DFT-HSE06 gives the (010) face of TiMo₁₁ (Cmmm) (d_slab = 19.9 Å) (remark: doubtful: it includes the strain energy of another functional's geometry) a specific surface energy of 3.2 J/m². DFT-r2SCAN gives the (100) face of SrVCoP₂ (I4̄m2) (d_slab = 3.8 Å) (remark: doubtful: it includes the strain energy of another functional's geometry) a specific surface energy of 1.2 J/m². HISS predicts that the (0001) face of Zr₃NO (R3̄) (d_slab = 5.2 Å) (remark: doubtful: it includes the strain energy of another functional's geometry) has a specific surface energy of 1.8 J/m². r2SCAN+SOC predicts that the (010) face of TiIr (Cmcm) (d_slab = 4.1 Å) (remark: doubtful: it includes the strain energy of another functional's geometry) has a specific surface energy of 2.4 J/m².